| Crystal | Symmetry | experimental value | Theory | Modulus of rigidity [GPa] | Young's modulus [GPa] | Poisson's ratio (μ) | Density [g cm⁻³] | Bulk modulus under hydrostatic loading [GPa] | Universal anisotropy index A^U |
|---|---|---|---|---|---|---|---|---|---|
| Sm₃CuSiS₇ | #173 | density = 5.143 g/cm³ (hexagonal, calculated from X-ray cell) | r²SCAN | 39.2 | 100 | 0.27 | 5.06 | 73.9 | 0.11 |